DFT results

formula  symmetry  system  theory  remark  result
Sn4TeS7  P3m1  nanosheet, 2 ML  rVV10  doubtful  ionization potential 6.43 eV
Cu3SbTe4  Pmn21  -  PBEsol  without LO-TO splitting  maximum zone-center phonon frequency (no LO-TO splitting) 195 cm^-1
La2RuNi3  R-3m  Zr_La, 1 out of 8  r2SCAN  -  cell parameter a 5.108 Å; lattice parameter c 13.14 Å; ⟨dNN⟩ (dopant site, 16-fold coordination) 3.016 Å; relative change in mean atomic volume -1.571 %
Ga2Al3O8  C2/m  (100) surface, 13.5 Å thick film  HSEsol  -  calculated VBM–CBM gap 0.00 eV